{"formula": "GaNb3O9 (gallium niobium oxide)", "sg": "Pmc2_1, #26", "case": "start: r²SCAN", "xc": "GW (G0W0@r²SCAN)", "computed bandgap [eV]": 4.33}